Computed values

monoclinic Al₇BN₈ [Cm], Ruᵢ, alloy with an ordered atomic arrangement / r²SCAN with HSE06 band edges (remark: a lower state may be missing; less sure for a partly filled d or f shell; the carriers may be the host's own; a charge may not be stable; the host's gap may be too narrow) / E(2-/1-) - E_VBM: 4.63 eV / E_CBM - E(2-/1-): 0.46 eV
diamond(111), with one H on each top C atom, after adsorbing 1.1 HF per nm², reaction HF(g) → HF(surface, split or whole), 0.88 nm² surface cell / (RPA+rSE)@PBEsol//r²SCAN+rVV10 (remark: r2SCAN+rVV10 missed its lab check on metals; a rebuilt layer, which a real surface needn't reach; this coverage is unstable against its neighbours, or a lower structure was missed) / average reaction energy from zero to this coverage: 2.51 eV
bare rutile TiO2(110), ordered monolayer of the carboxylic acid C7HF5O2 (R-COOH → RCOO* + H*, R = pentafluorophenyl, H* on a surface anion), 2.09 molecules per nm², 2 per cell / BEEF-vdW on rev-vdW-DF2 geometries (remark: this kind of calculation missed its lab check; sensitive to the slab's thickness; such changes were mostly too negative) / coating-induced vacuum level shift without band bending: -0.47 eV
lattice diffusion of Pd in fcc Ir / GGA-PBEsol (remark: the same calculation in r2SCAN missed its lab check) / relative energy of substitutional Pd, referenced to the most stable Pd state there: 0.00 eV / energy difference between the substitutional Pd–vacancy pair on Ir sites and the most stable state of Pd there: 1.80 eV
cubic RuTi [Pm3̄m], sodium diffusion by exchange with a vacancy, substituting for Ti, as a complex with a vacant Ti site / PBEsol on r²SCAN geometries (remark: not checked against measurements; may not be converged with the cell's size) / solute–vacancy binding energy (positive = attractive): -0.50 eV
amorphous In-Ga-Zn oxide (In:Ga:Zn = 1:3:6), 18 O atoms (those within 4 Å of the defect) at an O vacancy with one H 2.9 Å away (charge -1; as H on metal; the missing O was bonded to 1 Ga and 2 Zn; the metals nearest to the vacant site are Ga at 1.5 Å, Zn at 1.7 Å, Zn at 1.8 Å, Zn at 2.7 Å and Ga at 3.3 Å) / r²SCAN (remark: not checked against measurements; a learned potential made the glass; metals trap two of the electrons, and in HSE06 such forms are almost never as stable as charge +1; without the cell's charged background, about 0.2 eV higher per unit of positive charge) / average O 1s XPS binding-energy shift (initial-state approximation, referenced to the same atoms without the defect): -0.17 eV
Si–O bond cleavage in Si(OH)F₂-OSiH₃ (a cluster model of SiO₂) by H₃PO₄ in aqueous solution, extra explicit waters: 3, etchant: 1 M, mechanism: associative / ωB97M-V/SMD//B3LYP-D4 (remark: this method missed its lab check) / Gibbs free energy of the first intermediate (adduct) relative to the separated reactants at 25 °C: 20.6 kJ mol⁻¹ / ΔG(separated reactants → product complex) at 25 °C: 28.4 kJ mol⁻¹
Gd-substituted polar orthorhombic HfO₂ with Gd on 12.5% of cation sites and 3.12% of the O sites vacant to compensate it, film orientation (111), biaxial strain 0%, alloy model: one Hf₂₈Gd₄O₆₂ SQS, domain state: single, tensor axes: 1 = long axis, 3 = P direction from the fluorite reference / r²SCAN (remark: not checked against measurements) / elastic modulus C44: 79 GPa / elastic modulus C55: 60 GPa / elastic modulus C66: 102 GPa